transition-state theory on RPBE//r²SCAN+rVV10 gives the reaction O-SiH2(SiH3)* + H2O → O-SiH2(OH)* + SiH4 (co-reactant's ligand exchange; following O-H* + Si3H8 → O-SiH2(SiH3)* + SiH4; the grafted Si is bonded to one O of the surface) on (101)-oriented alpha-cristobalite SiO$_2$ with a silanol number of 4.9 OH/nm2 (all single silanols) (A$_{cell}$ = 1.63 nm²) (remark: r2SCAN+rVV10 missed its lab check on barriers) a log10 of the first-order rate constant in s⁻¹ for barrier crossing from the adsorbed state at 300 °C of -1.9 and a log10 of the first-order rate constant in s⁻¹ for barrier crossing from the adsorbed state at 400 °C of 0.1.